Formula, Symmetry, Case, Method, Remark, Result
GaSb (gallium antimonide), F4̄3m, "Ti substituting for Ga at an intrinsic stacking fault (ISF) on (111), charge state +1", PBEsol on r²SCAN geometries, not checked against measurements, "dopant segregation energy at the site closest to the fault plane, taken from the side of the polar fault with the lower dopant energy, negative values meaning segregation is favored -0.131 eV"
CH₂OH(ads) → CH₂(ads) + OH(ads) on Mo(321), -, -, rev-vdW-DF2, -, "C–O distance in the transition state, breaking bond 1.91 Å; TS imaginary mode frequency with a frozen slab (absolute value) 416 cm-1; net Bader charge of the adsorbate at the transition state -0.65 e; zero-point energy correction to the forward activation energy -0.07 eV"
electron-induced dipolar dissociation of gaseous BH₃(NH₃) into H⁻ and BH₂(NH₃)⁺, -, -, r²SCAN-D4//ωB97X-D3(BJ), not checked against measurements, thermodynamic energy threshold E_thr at 0 K 9.29 eV
dissociation of adsorbed CH₂CHCHC into adsorbed CHCHCHC and H on Ir(211), -, -, r²SCAN+rVV10//rev-vdW-DF2, not checked against measurements, reaction energy with each species adsorbed separately -0.42 eV
low-density a-InGaZnO₄ (ρ = 5.53 g/cm³), -, "Zn atom (bonded to 5 O; to 4 O without the defect; 3.95 Å from the defect) at an O vacancy holding one H (charge -1; as H on metal; the missing O was bonded to 3 In and 1 Ga; nearest metals Ga at 2.0 Å, In at 2.2 Å, In at 2.3 Å, In at 2.7 Å and In at 3.0 Å)", r²SCAN, "such values missed their lab check; a learned potential made the glass; metals trap two of the electrons, and in HSE06 such forms are almost never as stable as charge +1; the sign means little, as η is near 1", ⁶⁷Zn quadrupolar coupling constant C_Q 24.1 MHz; quadrupolar asymmetry 0.92
the gas-phase dissociation ScCl2(NCO)⁻ → ScCl(NCO) + Cl⁻, -, -, ωB97M-V//ωB97X-D3(BJ), "not checked against measurements; unsure, as CCSD(T) disagrees", dissociation energy at 0 K 3.54 eV
fcc Au, -, "vacancy-assisted diffusion of substitutional platinum on gold sites, path: the lowest for long-range travel", PBEsol, a rival form or path lies close; this method missed its lab check, "volume of migration, defined as +∂E_m/∂p 2.9 Å3; biaxial strain sensitivity of the activation energy for migration, (111) plane, tension positive, signed minimum over orientations -29 meV/%; highest slope of migration energy vs. tensile biaxial strain in the (111) plane among hop orientations -11 meV/%; smallest signed change in migration barrier per unit tensile strain over all orientations, uniaxial stress along [100] -66 meV/%; max. dE_m/dε over orientations (uniaxial stress ∥ [100], tensile ε > 0) 30 meV/%"
stepped H-covered Si(001)-(2×1) with SB steps of the rebonded type, -, "reaction H* + H* → H2(g) (recombinative desorption) at the two atoms of the upper terrace's last dimer (Ge-H and Ge-H), 4.73 nm² surface cell", transition-state theory on HSE06-D3(BJ)//r²SCAN+rVV10, r2SCAN+rVV10 missed its lab check on barriers, lg(k/s⁻¹) at 400 °C -1.5; lg(k/s⁻¹) at 600 °C 2.0; lg(k/s⁻¹) at 800 °C 4.2; lg(k/s⁻¹) at 1000 °C 5.8
gas-phase DEA reaction SiFCl₂ + e⁻ → SiFCl + Cl⁻, -, -, ωB97M-V//ωB97X-D3(BJ), not checked against measurements, thermodynamic energy threshold E_thr at 0 K -0.98 eV
"3-atom Rh nanocluster on the CH₃-capped Si(111) surface, one CH₃ per top Si atom", -, "lowest total energy among the structures sampled, no cluster-surface reaction", PBEsol, the same calculation in r2SCAN+rVV10 missed its lab check; may include a change of the surface itself, "energy per atom relative to the bulk metal 3.26 eV; per-atom atomisation energy of the adsorbed cluster into gas-phase atoms, leaving the clean slab 3.41 eV"
hydroxylated monoclinic ZrO₂(1̄11) with 4.5 bridging OH nm⁻², -, "reaction O-H* + SiMe2(NMe2)2 → O-SiMe2(NMe2)* + HNMe2 (SiMe2(NMe2)2 = bis(dimethylamino)dimethylsilane), 1.33 nm² supercell", HSE06-D3(BJ)//r²SCAN+rVV10, not checked against measurements, "reaction energy to the adsorbed products, relative to the separated reactants -2.28 eV; ΔE_rxn (separated reactants → separated products) -1.80 eV; byproduct desorption energy, E_des 0.49 eV"
cubic Y₂O₃, -, "V_O–V_O complex, charge -1, spin 1/2, about C2 symmetry, nucleus: O with 4 Y at 2.22 to 2.30 Å, 4.54 Å from the atom with the most spin, mean of 2 alike", DD-PBE0 on HSE06 geometries, -, isotropic hyperfine parameter a for ¹⁷O -6.51 MHz; ¹⁷O anisotropic HFCC A_aniso (A∥ = A_iso + 2A_aniso) -1.53 MHz; oxygen-17 quadrupole coupling constant (QCC) -1.02 MHz; atomic spin population (Voronoi partitioning) 0.032 electrons